Computed values

[r²SCAN+U] K2CoCl4 (space group P21/m): density = 2.29 g/cc, decomposition energy ΔE_d (compound minus competing phases) = -7 meV atom⁻¹
[r²SCAN+rVV10] Rb2MgAu4Te4 (space group C222): calculated direct band gap = 1.78 eV
[r²SCAN+rVV10] CsInBr3 (space group Fm-3m): cell volume per atom = 37.0 Å3/atom
[r²SCAN] CeHgF6 (space group P21/m), nonmagnetic calculation: cell volume per atom = 13.1 Å3/atom
[PBE] CePt4B (space group P6/mmm): shear modulus = 67.8 GPa, E = 181 GPa
[r²SCAN] Ca2Cu3O4Cl2 (space group I4/mmm): largest atom-resolved magnetic moment = 0.63 μB, magnetisation μ_0M = 0.00 T, energy change from FM to the most stable non-FM ordering = -73 meV per magnetic atom
[r²SCAN] PtTaS2 (space group P63/mmc): compression modulus = 145 GPa
[r²SCAN+rVV10] C4N4Se (space group Cmcm): cell volume per atom = 17.8 Å3/atom
[r²SCAN] K3OsNb2O9 (space group P-3m1): largest atom-resolved magnetic moment = 1.16 μB, magnetisation μ_0M = 0.00 T
[rev-vdW-DF2] MgH2F4 (space group P21/c): density = 2.49 g/cc
[r²SCAN] Sr2PaCmO6 (space group P21/c): cell volume per atom = 16.1 Å3/atom
[r²SCAN+rVV10] CsKSe (space group F-43m): total magnetic moment per atom = 0.00 μB per atom
[PBE] Pb5O4Te (space group P21/m): density = 8.00 g/cc, decomposition energy ΔE_d (compound minus competing phases) = 25 meV atom⁻¹, cohesive energy of the solid = 3.90 eV per atom
[r²SCAN] Sc5Rh3S12 (space group R-3): cell volume per atom = 20.2 Å3/atom
[r²SCAN] LiTi2V2O6 (space group R-3): cell volume per atom = 9.8 Å3/atom
[r²SCAN+rVV10] CsCrICl2 (space group Fmmm): largest atom-resolved magnetic moment = 3.53 μB
[r²SCAN+rVV10] Hf3RhIr2Bi3 (space group P3m1): total magnetic moment per atom = 0.00 μB per atom
[r²SCAN+U] K2LiFeCl6 (space group Fm-3m): largest atom-resolved magnetic moment = 4.07 μB, magnetisation μ_0M = 0.00 T, energy change from FM to the most stable non-FM ordering = -10.1 meV per magnetic atom
[r²SCAN] UIr3B2 (space group P6/mmm): formation energy from the elements = -0.61 eV per atom
[HSE06] PoO2 (space group P-3m1): calculated direct band gap = 2.70 eV
[r²SCAN] Ti3Cd (space group Pm-3m): largest atom-resolved magnetic moment = 1.11 μB, magnetisation μ_0M = 0.64 T, absolute DOS spin polarization at E_F = 65 %, energy change from FM to the most stable non-FM ordering = 19 meV per magnetic atom
[PBE+U] rutile-type FeF2: density = 4.03 g/cc; vs experiment: density = 4.28 g/cm³ (rutile)
[PBEsol] TiNbCo2Sn2 (space group P-4m2): formation energy from the elements = -0.35 eV per atom
[r²SCAN] KRh3PbS2 (space group R-3m): cell volume per atom = 22.8 Å3/atom